NbCrP in #157; HSEsol (remark: doubtful: a missing or small moment may come from starting with too little spin, or none); largest spin moment on one atom: 0.010 μB